Simulation summary

AgAu2Zn4 (R-3m, no. 166) | DFT (r2SCAN) | E_form -0.17 eV atom⁻¹
B20 nickel monosilicide, carbon dopant on a silicon site (C(Si)), on 1 of 16 sublattice sites | hybrid DFT (HSE06) | substitution energy 3.92 eV
Y3IrNi2Al3 (P-62m) | BLYP (remark: doubtful: it includes the strain energy of another functional's geometry) | E_form -0.79 eV atom⁻¹
CaGe4In2Ir4(100) slab (I-42m, no. 121), slab thickness = 10.3 Å | DFT (r2SCAN) | avg. NN distance r_NN 2.522 Å | film thickness measured between the outermost atomic centers 9.541 Å | minimum atomic pair distance r_min 2.358 Å
MgN2Ti(10-10) slab (R-3m, no. 166), slab thickness = 5.2 Å | DFT (PBEsol) | work function φ 3.83 eV
CuFe3Sc2(10-10) slab (P63/mmc, no. 194), slab thickness = 4.2 Å | r2SCAN+rVV10 (remark: doubtful: it includes the strain energy of another functional's geometry) | surface energy 1.95 J m-2
Au5PtZn2 (R3m, no. 160), intermediate pair configuration | hybrid DFT (HSE06) (remark: doubtful: it includes the strain energy of another functional's geometry) | pair interaction energy (negative = attractive) 0.256 eV
F5FrMnRb (Pmmm, no. 47), germanium dopant on a manganese site (Ge(Mn)), on 1 of 4 sublattice sites | DFT (PBEsol) (remark: doubtful: the moment doesn't fit the electron count, so bands are partly filled on this k-mesh) | net μ_spin per cell 4.265 μB | highest spin magnetic moment among all atomic sites 3.750 μB
AlIn3N2P2 (Amm2, no. 38), neutral phosphorus-site vacancy (V(P)), supercell of 32 atoms | DFT (r2SCAN) | net μ_spin per cell 0.988 μB | highest spin magnetic moment among all atomic sites 0.076 μB
HfZr2NbN4 (P4/mmm), (110) surface, 4.5 Å film | HSE03 | theoretical bandgap 0.00 eV
MoIr2Rh (Cmcm) | vdW-DF-cx | density of states within about 0.4 eV of the Fermi energy 0.702 states/eV per atom
ScBiO3 (P21/c), (001) surface, 11.3 Å film | r2SCAN+rVV10 | ionisation energy 5.69 eV
C2PSV4 (P-6m2, no. 187), nitrogen dopant on a carbon site (N(C)), on 1 of 8 sublattice sites | DFT (LDA) (remark: doubtful: it includes the strain energy of another functional's geometry) | substitution energy -1.58 eV
Al3As2GaN2 (P3m1, no. 156) | DFT (PBEsol) | density of states within about 0.4 eV of the Fermi energy 0.132 states/eV per atom
CCrNa3O7Si (P21/m, no. 11) | DFT (PBEsol) | bulk modulus 78 GPa
CHfTeZr (P-3m1, no. 164), neutral carbon-site vacancy (V(C)) (next to 6 Zr), 32-atom supercell, referenced to the pure elements | hybrid DFT (HSE06) (remark: doubtful: it includes the strain energy of another functional's geometry) | ΔE_f 3.13 eV
F8Fe2Hf(110) slab (I-42m, no. 121), slab thickness = 7.0 Å | hybrid DFT (HSE06) | avg. NN distance r_NN 1.994 Å | film thickness measured between the outermost atomic centers 7.535 Å | minimum atomic pair distance r_min 1.900 Å
CaTl2O4 (Cmcm) | hybrid DFT (HSE06) | theoretical maximum gap around the Fermi energy 1.070 eV | theoretical HOMO-LUMO energy gap ΔE_HL 1.070 eV
MAX-phase CGaMo2 | HISS | density of states within about 0.4 eV of the Fermi energy 0.410 states/eV per atom
Cd2Mg2S3Te (R3m, no. 160) | MACE-MPA-0 (machine-learned potential) | min. optical phonon freq. at Γ (imag. as negative) 31.84 1/cm
Hf2NbO8Ti (Cmmm, no. 65), neutral oxygen-site vacancy (V(O)) (next to 2 Hf and 1 Ti), supercell of 24 atoms | TASK | net μ_spin per cell 2 μB | highest spin magnetic moment among all atomic sites 0.865 μB
CeSn(10-10) slab (P63/mmc, no. 194), slab thickness = 15.1 Å | hybrid DFT (HSE06) | theoretical bandgap 0.00 eV
D88 pentatitanium trisilicide, aluminum dopant on a silicon site (Al(Si)), on 1 of 18 sublattice sites | hybrid DFT (HSE06) | substitution energy 1.47 eV
CaTiF6 (R-3), Ta substituting for Ti, 1 in 4 | mBEEF | theoretical maximum gap around the Fermi energy 5.328 eV | theoretical HOMO-LUMO energy gap ΔE_HL 0.000 eV